DFT results

| formula | system | method | remark | Zn 2p3/2 core ionization energy (relative to the vacuum level of the surface with no adsorbate, calibrated using one experimental peak) [eV] |
|---|---|---|---|---|
| wurtzite ZnO(10-10) bearing 11.9 F per nm² after fluorination | surface Zn atom (bonded to 2 F and O, and to Cl of the adsorbate; 1.2 Å below the adsorbate-free surface's top heavy atom) beside reacted SiMe3Cl (split into C3H9Si (on F) and Cl (on Zn)), at a coverage of 0.75/nm² | PBEsol ΔSCF on r2SCAN+rVV10 geometries | its lab check passed, but had no case like this; the surface is metastable, as it has a lower form; its calibration, in a metal, may not carry over; other products may be lower | 1028.38 |